hybrid DFT (HSE06) gives NaBC [P6₃/mmc] an enthalpy of formation of -0.06 eV per atom.

RPA@r2SCAN gives RbTlSe [R3m] an enthalpy of formation of -0.82 eV per atom.

DFT-LDA gives ilmenite-type CoMnO₃ (remark: doubtful: it includes the strain energy of another functional's geometry) an enthalpy of formation of -1.63 eV per atom.

DFT (PBEsol) gives LaY₂O₄I [P4/mmm] an enthalpy of formation of -3.23 eV per atom.

SevenNet-l3i5+D3(BJ) (machine-learned potential) predicts that Ca4MgTe3S2 [Imm2] has an enthalpy of formation of -1.72 eV per atom.

hybrid DFT (HSE06) gives Gd₃GaO₆ [Cm] an enthalpy of formation of -2.99 eV per atom.

DFT (r2SCAN) predicts that Li₃Ag₃Sb₂O₈ [R3] has an enthalpy of formation of -1.21 eV per atom.

PET-OMAD-S (machine-learned potential) gives AgRbBi₂S₄ [C2] an enthalpy of formation of -0.43 eV per atom.

hybrid DFT (HSE06) gives BaPdSn₂ [R3̄m] an enthalpy of formation of -0.79 eV per atom.

DFT (r2SCAN) gives NiPd₃In₈ [Pm3̄m] an enthalpy of formation of -0.41 eV per atom.

DFT (PBEsol) gives Hf₂NbRh₆Zn₃ [Immm] an enthalpy of formation of -0.71 eV per atom.

MS2 gives AlYZn₄ [P6/mmm] an enthalpy of formation of -0.30 eV per atom.

SevenNet-0 (machine-learned potential) gives BaZn₂GeSn [I4mm] an enthalpy of formation of -0.42 eV per atom.

r2SCAN+SOC gives Ta₂WNb₂ [I4mm] an enthalpy of formation of -0.02 eV per atom.

rev-vdW-DF2 predicts that Zr4RhCu [Cmmm] has an enthalpy of formation of -0.37 eV per atom.

DFT (PBEsol) predicts that BaYTe2F [P4/mmm] has an enthalpy of formation of -2.24 eV per atom.